formula; functional; spacing [Å]
Pt(111) on YF3(010) (β-YF3 structure); r2SCAN+rVV10; 2.53
gold(111) bonded to calcium molybdate (001); r2SCAN+rVV10; 2.59